Simulation summary

* polar orthorhombic (Pca21) Hf0.5Zr0.5O2 with Ti on 12.5% of the cation sites, (001) thin film under -2% biaxial strain, one quasirandom Hf14Zr14Ti4O64 supercell: r2SCAN+rVV10 mean Bader charge on Ti atoms 2.36 e, mean Bader charge on Hf atoms 2.72 e, mean Bader charge on Zr atoms 2.69 e, mean Bader charge on O atoms -1.33 e